Calculated properties

Q: What does DFT-HSE06 give for RuPS (space group P213, No. 198)?
A: The theoretical VBM–CBM gap is 0.00 eV.

Task: estimate the r2SCAN+rVV10 result for RbNaPbO3 (space group P21/m, No. 11).
Answer: V/N 16.4 Å^3/atom

Q: What does RPBE give for Ag6ZnAl (space group P-6m2, No. 187) (compare: mixture)?
A: The V_RPBE is 17.76 Å^3/atom and the RPBE formation energy is -0.033 eV atom⁻¹.

Q: What does DFT-r2SCAN give for monoclinic AlNbO4 (space group C2/m, No. 12)?
A: The theoretical VBM–CBM gap is 3.55 eV.

Task: estimate the DFT-r2SCAN result for Mn3Fe5 (space group Cmmm).
Answer: V/N 12.3 Å^3/atom

Q: What does DFT-r2SCAN give for ZrFe5Si3 (space group P63/m, No. 176) (remark: the magnetic order is undecided)?
A: The largest local moment is 2.70 μ_B, the volume magnetization μ0M is 0.25 T, the modulus of the electron spin polarization P(EF) is 14 % and the FM stabilisation energy against the most favourable competing order is -1 meV per magnetic atom.

Q: What does r2SCAN+DMFT at 600 K with a fixed double counting, paramagnetic give for V2PdN (space group P63/mmc)?
A: The DMFT spectral gap in the paramagnetic state is 0.0 eV, the DMFT mass enhancement 1/Z is 1.22, the γ per formula unit (DMFT) is 6.9 mJ/(mol K²), the largest instantaneous local magnetic moment along one axis from DMFT is 1.80 μ_B and the largest long-lived local moment along one axis in paramagnetic DMFT is 0.14 μ_B.

Task: estimate the r2SCAN+U result for Cu6FeO8 (space group Fm-3m, No. 225).
Answer: incompressibility 152 GPa